DFT results

formula	space group	case	functional	remark	result
ZnInGaO4	R3m	As on Zn's site, ordered model, charge +1, no free-carrier scattering, 1e20 defects/cm³	r²SCAN + T-matrix and Boltzmann transport	this method missed its lab check on dopants that give free carriers; the defect's scattering is probably a little low; the real, disordered material conducts heat much less well	average rate of phonon scattering by defects at 0.5 THz 0.056 ns⁻¹; average rate of phonon scattering by defects at 1 THz 1.2 ns⁻¹
wurtzite gallium mononitride	P6₃mc, hexagonal	B_N defect, charge state -1, 1 unpaired electron, free-carrier scattering neglected, defect concentration 1 × 10²⁰ cm⁻³	PBEsol (partly with r²SCAN force constants) + T-matrix and Boltzmann transport	the same calculation in r2SCAN missed its lab check on dopants that give free carriers; the defect's scattering is probably a little low; leaves out scattering by the defect's spin or reorientation; the change in the bonds probably reaches beyond the atoms calculated; from a small supercell, whose images affect the defect strongly	average rate of phonon scattering by defects at 1 THz 0.47 ns⁻¹; average rate of phonon scattering by defects at 1.5 THz 2.6 ns⁻¹; average rate of phonon scattering by defects at 2 THz 9.7 ns⁻¹; average rate of phonon scattering by defects at 3 THz 64 ns⁻¹; average rate of phonon scattering by defects at 4 THz 68 ns⁻¹; average rate of phonon scattering by defects at 6 THz 42 ns⁻¹
C (carbon)	Fd3̄m, cubic	Mg_C defect, 1×10^20 uncharged defects per cm³, each with 2 unpaired electrons	HSE06 (partly with r²SCAN force constants) + T-matrix and Boltzmann transport	the same calculation in r2SCAN missed its lab check; leaves out scattering by the defect's spin or reorientation; rough, as its spin state depends on the k-points; rough, as a distortion around the defect is nearly unstable	average rate of phonon scattering by defects at 4 THz 1300 ns⁻¹; average rate of phonon scattering by defects at 6 THz 31 ns⁻¹; average rate of phonon scattering by defects at 8 THz 190 ns⁻¹; average rate of phonon scattering by defects at 12 THz 290 ns⁻¹; average rate of phonon scattering by defects at 16 THz 240 ns⁻¹; average rate of phonon scattering by defects at 24 THz 170 ns⁻¹
rutile tin(IV) oxide	P4₂/mnm, tetragonal	Mg_Sn defect, charge state -1, 1 unpaired electron, free-carrier scattering neglected, defect concentration 1 × 10²⁰ cm⁻³	PBEsol (partly with r²SCAN force constants) + T-matrix and Boltzmann transport	the same calculation in r2SCAN missed its lab check on dopants that give free carriers; the defect's scattering is probably a little low; leaves out scattering by the defect's spin or reorientation; the change in the bonds probably reaches beyond the atoms calculated; sensitive to a small gap between the defect's levels	average rate of phonon scattering by defects at 1.5 THz 2.9 ns⁻¹; average rate of phonon scattering by defects at 2 THz 8.8 ns⁻¹; average rate of phonon scattering by defects at 3 THz 74 ns⁻¹; average rate of phonon scattering by defects at 4 THz 87 ns⁻¹; average rate of phonon scattering by defects at 6 THz 110 ns⁻¹; average rate of phonon scattering by defects at 8 THz 110 ns⁻¹
zinc-blende boron monophosphide	F4̄3m, cubic	H_P defect, 1×10²⁰ defects per cm³ in the -1 charge state, 1 unpaired spin each, H displaced from the lattice site, without phonon-carrier scattering	HSE06 (partly with r²SCAN force constants) + T-matrix and Boltzmann transport	the same calculation in r2SCAN missed its lab check on dopants that give free carriers; leaves out scattering by the defect's spin or reorientation; from a small supercell, whose images affect the defect strongly	average rate of phonon scattering by defects at 1.5 THz 0.26 ns⁻¹; average rate of phonon scattering by defects at 2 THz 0.82 ns⁻¹; average rate of phonon scattering by defects at 3 THz 4.5 ns⁻¹; average rate of phonon scattering by defects at 4 THz 17 ns⁻¹; average rate of phonon scattering by defects at 6 THz 110 ns⁻¹; average rate of phonon scattering by defects at 8 THz 150 ns⁻¹
MgO	Fm-3m	Re on Mg's site, charge +2, 3 unpaired electrons, no free-carrier scattering, 1e20 defects/cm³	PBEsol (partly with r²SCAN force constants) + T-matrix and Boltzmann transport	the same calculation in r2SCAN missed its lab check on dopants that give free carriers; the defect's scattering is probably a little low; leaves out scattering by the defect's spin or reorientation	average rate of phonon scattering by defects at 2 THz 6.4 ns⁻¹; average rate of phonon scattering by defects at 3 THz 75 ns⁻¹; average rate of phonon scattering by defects at 4 THz 420 ns⁻¹; average rate of phonon scattering by defects at 6 THz 120 ns⁻¹; average rate of phonon scattering by defects at 8 THz 83 ns⁻¹; average rate of phonon scattering by defects at 12 THz 190 ns⁻¹
3C-gallium monophosphide	-	Asᵢ defect, -1 charge state, 1 × 10²⁰ defects per cm³, excluding phonon scattering by free carriers	HSE06 (partly with r²SCAN force constants) + T-matrix and Boltzmann transport	the same calculation in r2SCAN missed its lab check on dopants that give free carriers; the defect's scattering is probably a little low; from a small supercell, whose images affect the defect strongly	average rate of phonon scattering by defects at 0.5 THz 0.13 ns⁻¹; average rate of phonon scattering by defects at 1 THz 3.9 ns⁻¹; average rate of phonon scattering by defects at 1.5 THz 92 ns⁻¹; average rate of phonon scattering by defects at 2 THz 190 ns⁻¹; average rate of phonon scattering by defects at 3 THz 100 ns⁻¹
c-indium sesquioxide	-	Au_In defect, In(S₆) site, charge q = 0, n_def = 1e20 cm⁻³	HSE06 (partly with r²SCAN force constants) + T-matrix and Boltzmann transport	the same calculation in r2SCAN missed its lab check	average rate of phonon scattering by defects at 0.5 THz 0.033 ns⁻¹; average rate of phonon scattering by defects at 1 THz 0.48 ns⁻¹; average rate of phonon scattering by defects at 1.5 THz 2.5 ns⁻¹; average rate of phonon scattering by defects at 2 THz 9.5 ns⁻¹; average rate of phonon scattering by defects at 3 THz 38 ns⁻¹; average rate of phonon scattering by defects at 4 THz 54 ns⁻¹
β-gallia	-	Feᵢ defect, q = +3, S = 5/2, without phonon–carrier scattering, n_def = 1×10²⁰ cm⁻³	PBEsol (partly with r²SCAN force constants) + T-matrix and Boltzmann transport	the same calculation in r2SCAN missed its lab check on dopants that give free carriers; the defect's scattering is probably a little low; leaves out scattering by the defect's spin or reorientation; rough, as a distortion around the defect is nearly unstable	average rate of phonon scattering by defects at 1.5 THz 34 ns⁻¹; average rate of phonon scattering by defects at 2 THz 210 ns⁻¹; average rate of phonon scattering by defects at 3 THz 200 ns⁻¹; average rate of phonon scattering by defects at 4 THz 160 ns⁻¹; average rate of phonon scattering by defects at 6 THz 200 ns⁻¹